First-principles data

Compound & Symmetry & System & Theory & Remark & Orbital contribution to the transverse MR ratio (3-axis avg., B·λ = 100 T·nm) [%] & Orbital contribution to the transverse MR ratio (3-axis avg., B·λ = 1000 T·nm) [%] & Longitudinal orbital MR (three-axis average, field × mean free path = 100 T nm) [%] & Longitudinal orbital MR (three-axis average, field × mean free path = 1000 T nm) [%] \\
\hline
PbTaS$_{2}$ & P6$_{3}$/mmc & structure optimized with r2SCAN & r²SCAN + Boltzmann transport with a constant mean free path & not checked against measurements & 1.0 & 20 & 0.49 & 5.6 \\
Li$_{2}$AgSn$_{2}$ & I4$_{1}$/amd & structure optimized with r2SCAN & PBEsol + Boltzmann transport with a constant mean free path & not checked against measurements & 2.0 & 49 & 0.81 & 13 \\
Li$_{7}$Pb$_{2}$ & P$\bar{3}$m1 & structure optimized with r2SCAN & HSE06 + Boltzmann transport with a constant mean free path & not checked against measurements & 1.8 & 51 & 0.62 & 11 \\
YCoC2 & Amm2 & r2SCAN structure, axes a < b < c & r²SCAN + Boltzmann transport with a constant mean free path & not checked against measurements & 1.2 & 35 & 0.51 & 12 \\
YPb3 & Pm-3m & r2SCAN structure & r²SCAN + Boltzmann transport with a constant mean free path & not checked against measurements & 3.0 & 53 & 2.1 & 30 \\
LaRe2Si2 & Imma & r2SCAN structure, axes a < b < c & r²SCAN + SOC + Boltzmann transport with a constant mean free path & not checked against measurements & 1.6 & 57 & 0.67 & 17 \\
B2 RhIn & - & structure optimized with r2SCAN & HSE06 + Boltzmann transport with a constant mean free path & not checked against measurements; the lattice has imaginary phonons at 295 K in one or more functionals & 0.70 & 28 & 0.076 & 1.7 \\
Mg3Hg & R32 & r2SCAN structure & HSE06 + Boltzmann transport with a constant mean free path & not checked against measurements & 9.6 & 150 & 5.2 & 62 \\
Y$_{4}$Rh$_{9}$Si$_{5}$ & R$\bar{3}$m & structure optimized with r2SCAN & HSE06 + Boltzmann transport with a constant mean free path & not checked against measurements & 3.6 & 75 & 1.6 & 34 \\
Pt$_{3}$Bi$_{2}$S$_{2}$ & I2$_{1}$3 & structure optimized with r2SCAN & HSE06 + Boltzmann transport with a constant mean free path & not checked against measurements & 1.3 & 50 & 0.69 & 24 \\
Zr5Sb3As & P63/mcm & r2SCAN structure & r²SCAN + SOC + Boltzmann transport with a constant mean free path & not checked against measurements & 4.3 & 96 & 2.1 & 29 \\
L12 TiRh$_{3}$ & - & structure optimized with r2SCAN & LAK + Boltzmann transport with a constant mean free path & not checked against measurements & 0.31 & 16 & 0.099 & 3.3 \\
o-ScRuSi & - & r2SCAN-relaxed structure, b < a < c & LAK + Boltzmann transport with a constant mean free path & not checked against measurements & 1.4 & 41 & 0.77 & 18 \\
PbTa$_{3}$S$_{6}$ & P6$_{3}$/mcm & structure optimized with r2SCAN & r²SCAN + SOC + Boltzmann transport with a constant mean free path & not checked against measurements & 2.3 & 67 & 0.055 & 0.53 \\
SrGe2 & P-3m1 & r2SCAN structure & HSE06 + Boltzmann transport with a constant mean free path & not checked against measurements & 3.1 & 150 & 1.4 & 38 \\
TlCu$_{2}$Te$_{2}$ & I4/mmm & structure optimized with r2SCAN & r²SCAN + Boltzmann transport with a constant mean free path & not checked against measurements & 1.1 & 43 & 0.79 & 25 \\
ThCr2Si2-type SrCo2Si2 & I4/mmm & r2SCAN structure & r²SCAN + Boltzmann transport with a constant mean free path & not checked against measurements & 0.51 & 15 & 0.085 & 1.8 \\
Rh$_{2}$Ge & Pnma & r2SCAN-relaxed structure, b < a < c & r²SCAN + SOC + Boltzmann transport with a constant mean free path & not checked against measurements & 2.8 & 68 & 0.97 & 18 \\
half-Heusler MgNiBi & F-43m & r2SCAN structure & LAK + Boltzmann transport with a constant mean free path & not checked against measurements & 0.80 & 20 & 1.1 & 19 \\
Sc$_{4}$BCl$_{6}$ & Pbam & geometry optimized at the r²SCAN level, axis convention c < a < b & PBEsol + Boltzmann transport with a constant mean free path & not checked against measurements & 0.39 & 21 & 0.26 & 9.6 \\
Ca$_{3}$Ag$_{8}$ & Im$\bar{3}$m & structure optimized with r2SCAN & PBEsol + Boltzmann transport with a constant mean free path & not checked against measurements & 6.8 & 170 & 3.6 & 42 \\
Nb$_{5}$Te$_{4}$ & I4/m & structure optimized with r2SCAN & PBEsol + Boltzmann transport with a constant mean free path & not checked against measurements & 2.2 & 62 & 1.1 & 25 \\
half-Heusler MgAuSn & - & structure optimized with r2SCAN & r²SCAN + Boltzmann transport with a constant mean free path & not checked against measurements & 0.74 & 23 & 0.87 & 20 \\
ThCr2Si2-type BaNi$_{2}$As$_{2}$ & - & structure optimized with r2SCAN & HSE06 + Boltzmann transport with a constant mean free path & not checked against measurements & 1.1 & 32 & 0.32 & 11 \\